Calculated properties

When hexagonal ScS (scandium sulfide) (#194) is calculated with r²SCAN, the average partial charge on scandium by Bader partitioning is 1.61 e and the average partial charge on sulfur by Bader partitioning is -1.61 e.

We ran r²SCAN on tetragonal Co₃Ga₂Al intermetallic (#123) and found that its max. atomic-sphere spin moment ms is 0.72 Bohr magnetons.

We ran r²SCAN+U on monoclinic MoP₂O₇ (#4) and found that its calculated band-gap energy is 1.7 eV.

When SrPdAgSb2 (I-4m2) is calculated with r²SCAN+rVV10, the nearest-neighbour Ag–Sb distance is 2.73 Å, the nearest-neighbour Pd–Sb distance is 2.73 Å and the nearest-neighbour Sr–Sb distance is 3.55 Å.